Computed values

formula & space group & system & functional & result \\
\hline
lithium aluminum selenide & #122 & neutral Al vacancy (V$_{\mathrm{Al}}$), under aluminum-rich conditions & DFT-r2SCAN & defect formation enthalpy ΔH$_{f}$ 5.58 eV \\
PbMgF$_{6}$ & #148 & - & DFT-HSE06 & computed min. direct gap 5.49 eV \\
RbAgS$_{3}$ & #15 & - & DFT-r2SCAN & enthalpy of formation -0.50 eV per atom \\
HgCdS$_{2}$ & #115 & - & r2SCAN+rVV10 & enthalpy of formation -0.49 eV per atom \\